DFT results

KScSn2O6 (space group Amm2), at 8 GPa by PBEsol => cell volume per atom 12.5 Å3/atom